First-principles data

Formula & Symmetry & System & Theory & Remark & Result \\
\hline
gas-phase dissociation ZnHMe → ZnMe + H & - & - & B2GP-PLYP-D3(BJ)//ωB97X-D3(BJ) & not checked against measurements & bond cleavage energy at 0 K 3.28 eV \\
gas-phase reaction Ta(NEt)(OtBu)3 → Ta(NEt)(OtBu)2 + OtBu & - & - & PBE0-D3(BJ) & - & Ta-O bond distance to the departing ligand in the reactant complex 1.895 Å; Σ(Wiberg-Mayer bond orders) to the leaving ligand 0.94; relaxed force constant of the dissociating bond 393 N/m; Q_Bader(L), L = leaving ligand, reactant geometry -0.61 e; unrelaxed electronic dissociation energy 507 kJ mol⁻¹ \\
[CoF₆]³⁻ trianion in the aqueous phase & - & oct., spin mult. 1 & B3LYP-D4/C-PCM with no outer waters & a species may have a lower form & zero point energy EZP 30.1 kJ mol⁻¹; harmonic frequency ω of the symmetric stretching vibration of the bonds around Co 477 cm-1; CN(Co) 6 \\
gaseous HfCl3⁻ & - & singlet, anion of: hafnium trichloride & ωB97X-D3(BJ) & - & harmonic vibrational frequency of mode 1 of 6 (ascending order) 52 cm-1; harmonic vibrational frequency of mode 2 of 6 (ascending order) 54 cm-1; harmonic vibrational frequency of mode 3 of 6 (ascending order) 73 cm-1; harmonic vibrational frequency of mode 4 of 6 (ascending order) 321 cm-1; harmonic vibrational frequency of mode 5 of 6 (ascending order) 328 cm-1; harmonic vibrational frequency of mode 6 of 6 (ascending order) 328 cm-1 \\
HCOOH on the mono-H-terminated diamond(100)-(2×1) surface, one H per dimer atom & - & not dissociated, surface concentration 0.99E14 cm-2 & r2SCAN+rVV10 & not checked against measurements & Ead (negative values indicate attraction to the surface) -0.27 eV \\
wurtzite GaN & P63mc & interstitial Ni, charge +1, spin 1/2, about Cs symmetry, nucleus: Ga with 4 N at 1.89 to 2.05 Å and 1 Ni at 2.42 Å, 2.42 Å from the atom with the most spin & r2SCAN on HSE06 geometries & - & ⁶⁹Ga nuclear quadrupole coupling eQV_zz/h -26.6 MHz; Voronoi atomic spin population ρ -0.003 electrons \\
sublimation 1/2 Ga2(mmp)2(Me)4(s) → GaC7H17O2(g) & - & molecular solid, P21/c, 2 f.u. per primitive cell, assumed isostructural with the indium analogue & r2SCAN+rVV10//rev-vdW-DF2 & the same calculation in rev-vdW-DF2 missed its lab check on differences between like compounds & E_sub (no ZPE or thermal corrections) 136.7 kJ mol⁻¹; Δ_subH at 298 K 130.4 kJ mol⁻¹ \\
F₂ adsorbed on Si(111)-(1×1)-H with monolayer H termination of the top Si atoms & - & coverage 0.87 per nm², reacted: split into 2 × F (on Si), 1 F-F bond opened & r2SCAN+rVV10 & some Bader basins are ill defined & adsorbate Bader charge (all original atoms) -1.76 e \\
hydroxylated m-ZrO₂(1̄11), bridging OH coverage 4.5 nm⁻² & - & H2 adsorbed on a full inhibitor layer of butanal (bound by butanal + H* → C4H9O*; 3.0 per nm²), 1.33 nm² supercell & r2SCAN+rVV10 & this method missed its lab check on layers' densities and losses; the reference surface relaxed to a lower form & E_ads of the molecule (negative = bound) -0.10 eV \\
freestanding (001)-oriented Hf₀.₅Zr₀.₅O₂ thin film 6 cation layers thick, cut from the ferroelectric orthorhombic Pca2_1 phase & - & polar c axis, layer-by-layer Hf/Zr ordering, coverage of 3 H₂O on each face with 1 H⁺ relocated from the positive to the negative face, both per 26 Å² & HSE06 on r2SCAN+rVV10 geometries & not checked against measurements; some molecules are loosely bound and turn easily; sensitive to the arrangement of H; the k-mesh can miss a band edge & ionization energy I at the face with positive polarization charge 7.13 eV; IP on the negative side of the polarization 6.07 eV; electron affinity χ of the positively poled surface 1.71 eV; electron affinity of the negative polar surface 0.65 eV; computed band-gap energy (counting any surface states) 5.42 eV \\
amorphous In₂O₃ (a-In₂O₃) & - & In atom (neighbours O at 2.04, 2.05, 2.07 and 2.14 Å; nearest metal In at 3.38 Å; 2.38 Å from the defect) at an O vacancy (charge +1; the missing O was bonded to 4 In; nearest metals In at 2.0 Å, In at 2.3 Å, In at 2.4 Å, In at 2.8 Å and In at 4.0 Å) & r2SCAN meta-GGA & a learned potential made the glass; it may ionize in a larger cell; this form is never the stable one in HSE06 & l = 0 component of the spin population in the atom's PAW augmentation sphere 0.003 electrons; p spin population ρp inside the atom's PAW sphere 0.001 electrons; l = 2 spin population in the atom's PAW augmentation sphere 0.003 electrons \\
aqueous [WO(O2)2(OH)2]²⁻ & - & pentagonal bipyramidal, singlet, ligand bound by 4 O; ligand, in any protonation state: peroxide & B3LYP-D4/C-PCM with 12 explicit outer waters & - & dav(W–O_ligand) 1.986 Å; mean W=O distance 1.736 Å; W–O(H) bond length (avg.) 2.079 Å; number of solute–H···OH₂ hydrogen bonds to the outer waters 1; number of HOH···solute hydrogen bonds from the outer waters 8 \\
elementary step H₂* → 2H* on Mo(110) in the presence of 1.8 CH₂CHCH₂* per nm² & - & surface cell area 1.12 nm² & r2SCAN+rVV10//rev-vdW-DF2 & not checked against measurements & reaction energy E_rxn, non-interacting separate adsorbates -1.23 eV \\
ZnSe (zinc selenide) & - & Sn substituting for Se & DD-RSH-CAM & a further charge may be stable & highest stable charge state 4 e; minimum stable charge q_min -2 e \\
loss of one I from SiI₂OC(CH₃)(CHC(CH₃)(O))* to form SiIOC(CH₃)(CHC(CH₃)(O))* and I* on mixed Ni/Si-terminated NiSi(111) & - & - & r2SCAN+rVV10//rev-vdW-DF2 & not checked against measurements & reaction energy E_rxn, non-interacting separate adsorbates -0.62 eV \\
free-standing (01-11) film of 6 cation layers cut from hexagonal (P-3m1) La2O3 & - & indexed with a = 3.9 Å, b = 3.9 Å, c = 6.1 Å, (2×1) slab, each surface with 1 adsorbed H₂O per 55 Å² & one-shot HSE06 on r2SCAN+rVV10 orbitals and geometries & not checked against measurements; sensitive to the arrangement of H; the k-mesh can miss a band edge & two-surface average ionization energy (IE) 5.96 eV; E_vac − E_CBM averaged over both faces 0.85 eV; computed band-gap energy (counting any surface states) 5.12 eV \\